Computed values

r2SCAN gives rhombohedral magnesium ruthenium iron oxide Mg2RuFeO6 (R3) (ordered R3 structure with 77% unlike-atom pairs) (remark: doubtful: the cells may be in different spin or electronic states, so their differences needn't come from the stated change) an energy relative to the R3 order with 100% unlike pairs of -93.65 meV/atom.